Calculated properties

PBEsol gives NiCd₄ in No. 139 a D(E) averaged from about 0.2 eV below to about 0.2 eV above EF of 0.468 states/eV per atom.

PBEsol predicts that FePtNi₆ in No. 225 has a D(E) averaged from about 0.2 eV below to about 0.2 eV above EF of 1.198 states/eV per atom, a spin polarization around the Fermi energy of -69.88 % and a largest atomic spin magnetic moment of 3.010 μ_B.

revPBE predicts that RuCoNi₂Al₄ in No. 166 (-1.6% biaxial strain in the (0001) plane) has a D(E) averaged from about 0.2 eV below to about 0.2 eV above EF of 0.464 states/eV per atom, a spin polarization around the Fermi energy of 11.79 % and a largest atomic spin magnetic moment of 0.718 μ_B.

PBEsol gives Mo₂CoNiSi₂ in No. 166 (-1.5% uniaxial strain along [11-20]) a D(E) averaged from about 0.2 eV below to about 0.2 eV above EF of 0.690 states/eV per atom, a ΔE vs. the undeformed cell of 1.478 meV atom⁻¹ and a tension-positive uniaxial stress of -1.911 GPa.

r²SCAN+rVV10 gives MnNi₂Zn in No. 47 (+3% shear strain between [010] and [100]) a D(E) averaged from about 0.2 eV below to about 0.2 eV above EF of 0.358 states/eV per atom, an avg. Fermi velocity vF of 5.809 10⁵ m/s, a spin polarization around the Fermi energy of -0.39 % and a largest atomic spin magnetic moment of 3.725 μ_B.

PBEsol predicts that LaCo2GeSi in I4mm (-1.5% biaxial strain in the (110) plane) has a D(E) averaged from about 0.2 eV below to about 0.2 eV above EF of 0.804 states/eV per atom, a ΔE vs. the undeformed cell of 5.673 meV atom⁻¹ and an average in-plane normal stress (+ tensile, − compressive) of -3.479 GPa.

r²SCAN gives gold dioxide (AuO₂) in No. 69 (started as Fmmm (form 1)) a D(E) averaged from about 0.2 eV below to about 0.2 eV above EF of 0.758 states/eV per atom and an avg. Fermi velocity vF of 2.522 10⁵ m/s.

PBE+rVV10L predicts that NiAl7 in Cmmm has a D(E) averaged from about 0.2 eV below to about 0.2 eV above EF of 0.388 states/eV per atom.

PBEsol gives AlCu in No. 166 a D(E) averaged from about 0.2 eV below to about 0.2 eV above EF of 0.309 states/eV per atom, an avg. Fermi velocity vF of 9.629 10⁵ m/s and a relative energy vs. the P-1 polymorph of 112.9 meV atom⁻¹.

LDA gives FeCo₂Ni in No. 12 (-1.5% uniaxial strain along [010]) a D(E) averaged from about 0.2 eV below to about 0.2 eV above EF of 1.114 states/eV per atom, an avg. Fermi velocity vF of 2.579 10⁵ m/s, a spin polarization around the Fermi energy of -67.40 % and a largest atomic spin magnetic moment of 2.591 μ_B.

LDA predicts that Sn3Ge7 in R3m has a D(E) averaged from about 0.2 eV below to about 0.2 eV above EF of 0.126 states/eV per atom.

PBE gives Sr₂RuSnO₆ in No. 87 a D(E) averaged from about 0.2 eV below to about 0.2 eV above EF of 0.482 states/eV per atom, a spin polarization around the Fermi energy of -99.86 % and a largest atomic spin magnetic moment of 1.327 μ_B.